At the HSE06 (relaxed in HSE06) + transition-state theory with r2SCAN prefactors level, interstitial H in amorphous In-Ga-Zn oxide (In:Ga:Zn = 2:1:1) (171-atom sample no. 6) (remark: a learned potential made the glass; the activation energy is too high, to judge by measurements) shows a log10 of the frequency factor D0 for diffusion in cm²/s, charge +1, 100–400 °C of -1.7.